Calculated properties

Hf2Ni9As (P4/mmm), Bi substituting for As, 1 in 4 / r²SCAN / lattice constant a: 3.670 Å / lattice constant c: 10.99 Å / mean distance from the doped site to its 12 nearest neighbours: 2.646 Å / change in volume per atom: 1.707 %
Ca2Ti2SnO8 (C2/m) / r²SCAN / lattice constant a: 11.29 Å / lattice constant b: 6.105 Å / lattice constant c: 5.253 Å / density: 4.159 g/cm³ / mean distance to the nearest neighbour: 2.017 Å / β of the conventional cell: 111.2 °